Computed values

According to DFT (PBE), trigonal MgHg2SeTe2 [P3m1] (in the MgCd2SeTe2 lattice) has an avg. NN distance rNN of 2.732 Å and a mean bond length between the Hg site and its 4 nearest neighbours of 2.811 Å.

According to PET-MAD-S 1.6 (machine-learned potential), HfNb2WN4 [Pmm2] has an atomic volume of 10.7 Å³ per atom.

According to vdW-DF-cx, rutile GeO2 (pressure: 12 GPa) (remark: doubtful: the differences between the cells may be largely numerical noise or rounding) has a wavenumber of the lowest-lying optical phonon at the Brillouin zone centre (negative if imaginary) of -47.67 cm^-1.

At the DFT-LDA level, monoclinic tungsten zirconium molybdenum silicide (W3Zr4MoSi8) [Pm] shows an atomic volume of 15.3 Å³ per atom.